Computed values

Formula	Space group	System	Theory	Remark	Result
orthorhombic YNiIn2	Cmcm	-	DFT-LDA	-	density of electronic states g(E) within roughly 0.4 eV on either side of the Fermi level 0.483 states/eV per atom
monoclinic Ti3Cu2Al4	C2/m	(001) facet, film thickness 13.5 Å	HSE06 hybrid DFT	doubtful: it includes the strain energy of another functional's geometry	surface formation energy 1.78 J m-2
monoclinic In2Al5GaTe2Se2S4	Cm	-	rVV10	-	hole effective mass mh* harmonically averaged over directions 0.298 m₀; mixing enthalpy with respect to Cm In2Al5GaTe4S4 and Cm In2Al5GaSe4S4 0.022 meV/atom
cubic CoPt7	Fm-3m	-	DFT (PBEsol)	-	density of electronic states g(E) within roughly 0.4 eV on either side of the Fermi level 1.336 states/eV per atom; spin polarization ratio near the Fermi energy -31.42 %; highest spin moment of any atom 2.112 μB